First-principles data

Formula, Space group, Case, Method, Remark, Result
"loss of one H atom from adsorbed CH2CH to the Ru(0001) surface, leaving C2H2* and H*", -, -, r²SCAN+rVV10//rev-vdW-DF2, the same calculation in rev-vdW-DF2 missed its lab check, forward activation barrier from the adsorbed reactant 0.41 eV
rock salt Zn0.67Mg0.33O with Be on 16.7% of the cation sites, -, "stress-free, one quasi-random Zn24Mg16Be8O48 cell", DFT-PBEsol, the same calculation in r2SCAN+rVV10 missed its lab check, energy relative to the wurtzite phase 149.2 meV per formula unit
ZnO, -, "interstitial nitrogen atom (N_i), net spin 0 μB at charge +3 and 1 μB at charge +2", DFT-HSE06, the same atoms are lower as another defect; one charge is never the lowest (negative U), (+3/+2) charge transition level above the VBM 0.71 eV; (+3/+2) charge transition level below the CBM 1.83 eV
the aqueous cleavage of the Si-N bond of Si(NH2)2F-NHSiH3 (a cluster model of silicon nitride) by HF2⁻, -, "4 further explicit waters, etchant at 1 mol/L, associative path", r²SCAN-D4/SMD//B3LYP-D4, "this method missed its lab check; probably overstates the barrier, as another protonated group would leave first; another path, with a much lower barrier, may be taken instead; ωB97M-V's Si-N barriers are far below those from measured etch rates", ΔG‡ at 25 °C (maximum rise in G from the reactants or any prior minimum) 49.4 kJ mol⁻¹; log10 of the pseudo-first-order Eyring rate constant per bond in s⁻¹ at 25 °C and 1 mol/L etchant 4.1
Lu3Ge4, Cmcm, "r2SCAN structure, axes a < b < c", r²SCAN + Boltzmann transport with a constant mean free path, this method missed its lab check, apparent carrier conc. n_Hall at 295 K (from magnitude of avg. RH) 1.05 ×10²² cm⁻³; μH/λ at 295 K (mean free path λ in nm) 2.23 cm²/(V s)
gaseous Ge(NMe2)2, -, -, ωB97M-V//PBE0-D3(BJ), -, ground-state spin multiplicity 1
a-In-Ga-O (cation ratio In:Ga = 1:2), -, "interstitial H (charge 0; as H on metal; nearest metals Ga at 2.0 Å, Ga at 2.7 Å, Ga at 2.8 Å, Ga at 3.0 Å and Ga at 3.1 Å)", DFT-r2SCAN, not checked against measurements; a learned potential made the glass; this form is never the stable one in HSE06, "In, Ga and H hyperfine-induced ESR width (SD of the full spectrum about its centre) 23.7 mT; RMS field spread σB of the whole In, Ga and H EPR hyperfine pattern about its center of gravity (largest single-nucleus contribution excluded) 7.5 mT; spin participation number divided by the number of atoms in the cell (N ≈ 180) 0.018"
a-InGaZnO (In:Ga:Zn = 1:3:6), -, "Ga atom (bonded to 4 O at 1.81 to 1.90 Å), defect-free, quenched sample 1", DFT-r2SCAN, such values missed their lab check; a learned potential made the glass, ⁷¹Ga quadrupole coupling C_Q (eQV_zz/h) -19.0 MHz; asymmetry parameter η of the electric field gradient tensor 0.67
ZnO (P63mc) with B on 6.25% of the Zn sites (2.6×10²¹ cm⁻³), -, "periodic array of neutral dopants, at the undoped r2SCAN lattice, no spin-orbit coupling", LAK on r²SCAN geometries, the same calculation in HSE06 missed its lab check, "electron optical mass parallel to c for the rigid-band host at equal carrier concentration 0.567 m_e; optical effective mass for E ⊥ c (pure host, rigid bands, equal electron count) 0.586 m_e"
AlN, F-43m, "Y_Al at the (111) intrinsic stacking fault, charge 0, relative to its site in the bulk", HSE06 on r²SCAN geometries (VASP), not checked against measurements, "site energy ΔE in a hexagonal (h) stacking environment, 0.3 Å from the centre of the planar defect towards the cation-terminated face -0.064 eV; relative defect energy ΔE at a hexagonal (h) site 2.2 Å from the fault mid-plane towards the anion-polar face 0.039 eV; segregation energy in a cubic-stacked layer 2.8 Å from the fault centre towards the cation face -0.143 eV"
otherwise H-covered Si(001)-2×1, -, "reaction AsH3(g) → AsH2* + H* (dissociative adsorption) at the two atoms of one dimer (bare Si and bare Si), 2.36 nm² cell", rev-vdW-DF2//r²SCAN+rVV10, r2SCAN+rVV10 missed its lab check on barriers, "forward reaction barrier from the adsorbed state 0.46 eV; transition state energy with respect to the isolated reactants -0.25 eV; reverse barrier height Eb,rev 2.16 eV"
the gas-phase dissociation Ru(allyl)I(CO)⁺ → RuI(CO)⁺ + allyl, -, -, ωB97M-V//ωB97X-D3(BJ), not checked against measurements, 0 K dissociation energy 3.28 eV
amorphous InGaZnO4, -, "H atom (neighbours Ga at 1.60 Å (which has 3 O), Zn at 1.82 Å (4 O); nearest O at 2.50 and 2.62 Å) at interstitial H (charge -1; as H on metal; nearest metals Ga at 1.6 Å, Zn at 1.8 Å, Zn at 2.9 Å, Ga at 3.1 Å and Zn at 3.5 Å)", DFT-r2SCAN, "such values missed their lab check, which had only other elements; a learned potential made the glass; usually not the lowest form at this charge; includes a lasting rearrangement of the glass", NQCC C_Q for ²H 0.059 MHz; asymmetry parameter η of the electric field gradient tensor 0.49
TaSi2, P6222, "randomly placed Ta vacancies, 5.8 per 100 lattice sites, or 17% of the Ta sites", DFT-PBEsol, -, shortest Ta–Ta distance 3.12 Å; minimum interatomic distance r_min for Ta-Si pairs 2.51 Å; shortest Si–Si distance 2.42 Å
a-InGaZnO (In:Ga:Zn = 2:1:1), -, "O atom (bonded to 2 In and 2 Zn; 3.87 Å from the defect) at interstitial H (charge +1; as a hydroxyl; nearest metals Zn at 2.4 Å, In at 2.6 Å, Zn at 2.6 Å, Ga at 2.7 Å and In at 2.8 Å)", DFT-r2SCAN, such values missed their lab check; a learned potential made the glass; includes a lasting rearrangement of the glass, ¹⁷O QCC (C_Q) 3.53 MHz; asymmetry parameter η of the electric field gradient tensor 0.29
GaAs (F-43m) with Sn on 1.56% of the Ga sites (3.4×10²⁰ cm⁻³), -, "periodic array of neutral dopants, at the undoped r2SCAN lattice, no spin-orbit coupling", DFT-r2SCAN, the same calculation in HSE06 missed its lab check; the sampled k-points may miss some valleys, electron conductivity effective mass 0.182 m_e; bare free-carrier plasmon energy 1.61 eV
polar orthorhombic (Pca21) ZrO2 with Gd on 6.25% of the cation sites and Nb on 6.25% of the cation sites, -, "stress-free, one quasi-random Zr28Gd2Nb2O64 cell, uniform polarization reversal through the tetragonal structure", HSE06 on r²SCAN+rVV10 geometries, 4f levels left out, theoretical band-gap energy (at the transition state) 4.85 eV
amorphous SiO2 with 4.1 Si-CH3 per nm², -, "etch step (*O)2Si(CH3)2 + HCl(g) → (*O)SiCl(CH3)2 + *OH (HCl breaking the Si-O back bond), at the Si that starts bonded to O at 1.64, O at 1.65, C at 1.84 and C at 1.85 Å, whose 1.65 Å bond breaks, 1.45 nm² cell", transition-state theory on rev-vdW-DF2//r²SCAN+rVV10, r2SCAN+rVV10 missed its lab check on barriers; may include the release of crowding strain; one patch of a glass that a learned potential made; one site of one small amorphous model, "log10 reaction rate (s⁻¹ per free site, from gas, 1 Torr, 25 °C) -15.8; log10 reaction rate (s⁻¹ per free site, from gas, 1 Torr, 250 °C) -8.0; log10 reaction rate (s⁻¹ per free site, from gas, 1 Torr, 600 °C) -3.7; log10 of the rate constant in s⁻¹ for reaction from the adsorbed state at 25 °C -11.3; log10 of the rate constant in s⁻¹ for reaction from the adsorbed state at 250 °C -1.5; log10 of the rate constant in s⁻¹ for reaction from the adsorbed state at 600 °C 3.6"
PdSe, P42/m, r2SCAN structure, r²SCAN + spin-orbit coupling, "its Fermi surface is small, so slight doping could change this greatly; it has a gap, or nearly one, in some functional, so may be no metal", "ρλ along the a axis at constant λ 476 ×10⁻¹⁶ Ω m²; product of bulk resistivity and electron mean free path for current along c, with constant mean free path 419 ×10⁻¹⁶ Ω m²; ρλ product (constant mean free path, from the direction-averaged conductivity) 456 ×10⁻¹⁶ Ω m²"
F/NiAl(110) adlayer system with atomic F on the mixed Al/Ni termination, -, 0.94 nm² cell, rev-vdW-DF2, not checked against measurements; the surface itself rearranges; at best metastable in rev-vdW-DF2, "average formation energy per adsorbed species at 12.8 per square nanometre, relative to F2 in the gas phase -3.85 eV"
Pca2_1 HfO2:Si (6.25% of cation sites) with the dopants placed in successive adjacent cation planes perpendicular to the polar phase's c axis, -, "stress-free, Hf30Si2O64 cell, single domain, axis 1 the long one and 3 along the polarization as counted from fluorite", DFT-r2SCAN, not checked against measurements, C44 83 GPa; C55 47 GPa; C66 102 GPa
gas-phase reaction CH3CHO → CH3CO + H, -, -, CCSD(T)//PBE0-D3(BJ), not checked against measurements, ΔH_rxn at 298 K 372.4 kJ mol⁻¹
I41/amd TiO2 (anatase) as a freestanding (001) slab 6 cation layers thick, -, "2×2 cell, with 1 × (O replaced by 2 F) on each face per 57 Å² cell", LDA on r²SCAN+rVV10 geometries, not checked against measurements; these methods wrongly put other TiO2 phases below rutile, energy relative to the bulk rutile (P42/mnm) phase and free HF and H2O at 0 K 162.4 meV per cation; energy of the parent bulk crystal relative to bulk rutile (P42/mnm) -35.8 meV per cation
β-Si3N4 (0001) surface without adsorbates, -, "Hf atom (bonded to 9 N of the surface) of the adsorbed product of the step HfCl3* → HfCl2* + Cl* (earlier: HfCl4 dissociates at its bond to Cl), coverage 0.67 per nm²", PBEsol ΔSCF on r²SCAN+rVV10 geometries, "its lab check passed, but had no case like this; the surface is metastable, as it has a lower form; its calibration, in a metal, may not carry over; the product may have lower forms; less sure, as electrons probably drifted into a level that the hole pulls down; less sure for a transition metal in a compound", "Hf 4f7/2 BE (vs. E_vac of the adsorbate-free surface, one-point calibration to experiment) 21.80 eV"
single layer of NbOI2-type NbOI2, -, "in a form with the cell's two metals shifted opposite ways, on the polar form's lattice", DFT-r2SCAN, not checked against measurements, total energy with respect to the polar structure 5.20 meV per 8-atom cell
perovskite SrTiO3 with 2 Al for Ti and 1 O vacancy in 8 formula units, -, "lowest arrangement found, stress-free, space group Amm2, pseudocubic axes a ≤ b ≤ c, single domain at 0 K and fixed strain", DFT-PBEsol, "the same calculation in r2SCAN+rVV10 missed its lab check; a very soft mode makes the permittivity uncertain along one axis; functionals disagree over twofold along one direction; the cell is polar, so this may be a frozen ferroelectric's response; omits the quantum motion that keeps real SrTiO3 non-polar", lowest principal static k-value 94.1; intermediate principal static relative permittivity 107; largest principal static dielectric constant 3000
"initially bare Cu(100), after adsorbing 1.0 H per nm²", -, "removal of one surface atom as Cu(g), 1.01 nm² cell", RPBE//r²SCAN+rVV10, not checked against measurements; an upper bound, "energy cost of removal at the easiest site found, with any ligands abstracted from the surface 3.35 eV"
single gas-phase pair of neutral F and Y atoms, -, "lowest electronic state found, spin-unrestricted", scalar-relativistic Hartree-Fock, unlike r2SCAN's, N↑ − N↓ at 0.7 Å separation 2
a-Ta2O5 with a surface OH coverage of 4.7 per nm², -, "reaction Hacac → acac* + H* (by O-H scission; Hacac = acetylacetone (enol)), 1.27 nm² cell, gas at 10 Pa", transition-state theory on r²SCAN+rVV10, "this method missed its lab check on sticking probabilities; one patch of a glass that a learned potential made; the product can fall back, so it assumes a further step that takes 1 s; the product is barely a minimum; the slab has a lower form; with estimated vibrations", "log10 of the net turnover frequency in s⁻¹ at 150 °C, neglecting competing reactions -2.4; log10 of the net turnover frequency in s⁻¹ at 250 °C, neglecting competing reactions -4.4; log10 of the net turnover frequency in s⁻¹ at 350 °C, neglecting competing reactions -6.1; log10 of the net turnover frequency in s⁻¹ at 450 °C, neglecting competing reactions -7.4"
reaction Ir(EtCp)(chd)* + O* → Ir(cyclo[CH2CHCHCHCHCH])(EtCp)* + OH* on Ir(111), -, "chd: 1,3-cyclohexadiene", optB88-vdW//rev-vdW-DF2, this method puts whole depositions too far uphill, ΔrE for separately adsorbed species -2.26 eV
neutral complex [Zr(H3SiO4)(OH)3(H2O)2] in water, -, "distorted octahedral, singlet, ligand bound by 1 O, protonated at O ×3; ligand, in any protonation state: silicate", B3LYP-D4/C-PCM with no outer waters, -, Zr–O(ligand) bond length 2.064 Å; shortest Zr–O(hydroxo) bond distance 2.005 Å; max. zirconium–hydroxide bond length r(Zr–OH) 2.043 Å; shortest Zr–O(aqua) bond length 2.350 Å; max. zirconium–water bond length r(Zr–Ow) 2.381 Å
HBr on an amorphous Al2O3 film surface with [OH] = 7.2 nm⁻², -, "coverage 0.90 per nm², intact", RPA+rSE@PBEsol//r²SCAN+rVV10, "not checked against measurements; one small patch, and a learned potential made the glass; the surface is metastable, as it has a lower form; at best metastable, as a reacted form is lower in r2SCAN+rVV10", "adsorption energy, defined as E(adsorbate/surface) − E(surface) − E(free adsorbate) -0.43 eV"